DFT results

Calculations on Ag6Au2Mn (P-1) (-2% axial strain in the [100] direction) with SevenNet-l3i5 (machine-learned potential) yield an E(ε) − E(0) of 0.612 meV per atom and a uniaxial stress σ (positive in tension) of -0.527 GPa.
With MEAM (force field), we obtain for L12 PtNi3 (Pm-3m) (+3% uniaxial strain along [110], other dimensions held) an E(ε) − E(0) of 10.28 meV per atom and a uniaxial stress σ (positive in tension) of 8.707 GPa.
Calculations on CsCl-type RuTi ([110]–[001] shear strain: +6.75%) with PET-OMAD-S (machine-learned potential) yield an E(ε) − E(0) of 17.05 meV per atom and a shear stress of 5.799 GPa.
Calculations on CuBiO2 (P21/m) (-0.75% biaxial strain in the (001) plane) with DFT-PBEsol yield an E(ε) − E(0) of 0.632 meV per atom and an average in-plane stress (σxx + σyy)/2 (tensile > 0) of -0.697 GPa.
Calculations on SnGe5 (P21/m) (+1% biaxial strain in the (001) plane) with MACE-MPA-0 (machine-learned potential) yield an E(ε) − E(0) of 1.925 meV per atom and an average in-plane stress (σxx + σyy)/2 (tensile > 0) of 1.203 GPa.
With DFT-r2SCAN, we obtain for ordered KInS1.5Te0.5 (C2) (+1% equibiaxial strain in (010)) an E(ε) − E(0) of 0.733 meV per atom and an average in-plane stress (σxx + σyy)/2 (tensile > 0) of 0.401 GPa.
With BEEF-vdW, we obtain for Ga2Cd2O5 (R3m) ([0001]–[11-20] shear strain: +1.8%) an E(ε) − E(0) of 0.292 meV per atom and a shear stress of 0.394 GPa.
Calculations on MgGeN2 (R-3m) (-0.5% axial strain in the [1-100] direction) with DFT-PBEsol yield an E(ε) − E(0) of 0.384 meV per atom and a uniaxial stress σ (positive in tension) of -2.130 GPa.